First-principles data

Calculations on a (010)-oriented surface of HfTiC (Cmmm) (7.6-Å-thick slab) with DFT (PBEsol) yield a workfunction of 3.5 eV. Calculations on a (010)-oriented surface of Ba₂AlSb (Amm2) (10.5-Å-thick slab) with DFT (PBE) yield a workfunction of 2.8 eV. Calculations on a (10-11)-oriented surface of tellurium-I (11.6-Å-thick slab) with DFT (PBE) yield a workfunction of 4.6 eV. Experimentally, Te (P3121) has a work function of 4.7 eV (contact potential). With DFT (PBEsol), we obtain for a slab model of the (11-20) surface of TiTaC (slab thickness of about 9 Å) a workfunction of 3.5 eV. Calculations on the (100) surface of HfSiTe (P4/nmm) (7.3 Å film) with WC yield a workfunction of 4.3 eV. Calculations on a (110)-oriented surface of ZrTiSi₄ (F222) (4.2-Å-thick slab) with DFT (PBEsol) yield a workfunction of 3.6 eV. With optB86b-vdW, we obtain for a sheet of ZrSnS2Se2 (P2/m) (1 layer) (remark: doubtful) a workfunction of 6.3 eV. With DFT (PBEsol), we obtain for a (100)-oriented surface of tantalum tetratelluride (P4/mcc) (19.9-Å-thick slab) a workfunction of 4.7 eV. With DFT (r2SCAN), we obtain for a (100)-oriented surface of La₃Pb₇ (Cmmm) (9.5-Å-thick slab) a workfunction of 3.5 eV. Calculations on substitutional bromine on the selenium site (Br_Se) (next to 1 Hf and 2 Nb) in a sheet of HfNbSe₄ (4.17% Br doping) with DFT (PBE) (remark: doubtful: the cells may differ in a second way, such as a distortion that only some of them made, so their differences needn't come from the stated change) yield a workfunction of 5.2 eV. With DFT (PBE), we obtain for the (010) surface of ZrPtGe2 (Pmn21) (12.5 Å film) a workfunction of 3.8 eV. Calculations on a (100)-oriented surface of TaW₂Mo₂ (C2/m) (19.4-Å-thick slab) with DFT (LDA) yield a workfunction of 4.2 eV. With DFT (PBEsol), we obtain for a (001) film of Ag2In5 (about 7 Å thick ({210} on the underlying cubic axes), with Au for the outermost In) a workfunction of 4.2 eV. With DFT (PBE), we obtain for a slab model of the (0001) surface of silver (slab thickness of about 14 Å) a workfunction of 4.4 eV. Calculations on a two-dimensional crystal of InSbTe₃ (C2/m) (thickness of 2 layers) with DFT (LDA) yield a workfunction of 5.1 eV. With DFT (PBE), we obtain for a (010)-oriented surface of Nb₂CN (C2/m) (7.9-Å-thick slab) a workfunction of 3.6 eV. Calculations on a (110)-oriented surface of MoPt2-type VNi₂ (6.1-Å-thick slab) with DFT (PBEsol) yield a workfunction of 5.0 eV. With DFT (PBE), we obtain for the (110) surface of NbP (I41md) (10.6 Å film) a workfunction of 3.8 eV. With DFT (LDA), we obtain for a (001)-oriented surface of Li₂MnCoAs₂ (P-4m2) (6.2-Å-thick slab) (remark: doubtful) a workfunction of 3.2 eV. Calculations on substitutional indium on the hafnium site (In_Hf) in a sheet of HfTiS₂Se₂ (25% In doping) with DFT (r2SCAN) yield a workfunction of 6.1 eV. With DFT (PBEsol), we obtain for a (110)-oriented surface of WMoSi₄ (C2/m) (8.9-Å-thick slab) a workfunction of 5.0 eV. Calculations on a (100)-oriented surface of VCoB₂ (I-4m2) (7.4-Å-thick slab) with vdW-DF-cx yield a workfunction of 4.7 eV. Calculations on a slab model of the (001) surface of nickel monosilicide (slab thickness of about 8 Å) with DFT (PBE) yield a workfunction of 4.4 eV. Calculations on a slab model of the (0001) surface of Mg₃Sn (slab thickness of about 13 Å) with PW91 yield a workfunction of 3.6 eV.